HSE06 on r²SCAN geometries run on InGaZnO4 in a low-density amorphous state at 5.24 g/cm³, Zn atom (neighbours O at 1.91, 1.94 and 1.95 Å; nearest metal Ga at 3.02 Å; 3.47 Å from the defect) at interstitial H (charge +1; as a hydroxyl; nearest metals Zn at 2.6 Å, Zn at 2.6 Å, In at 2.8 Å, In at 2.9 Å and Ga at 3.2 Å) (remark: such values missed their lab check; a learned potential made the glass) finished: QCC C_Q for Zn-67 = 46.9 MHz, EFG asymmetry parameter η = 0.44